crystal, method, result
CH2CCH* on Mo(111), rev-vdW-DF2, net charge of the adsorbed species by Bader analysis -1.55 e; work function change upon adsorption at one adsorbate per 1.2 nm² -0.08 eV; harmonic ν_max of the adsorbate 3019 cm⁻¹
c-C(CHCH)CHCHCHCHCH/Ru(10-15), rev-vdW-DF2, net charge of the adsorbed species by Bader analysis -0.82 e; work function change upon adsorption at one adsorbate per 1.35 nm² -0.63 eV; harmonic ν_max of the adsorbate 3070 cm⁻¹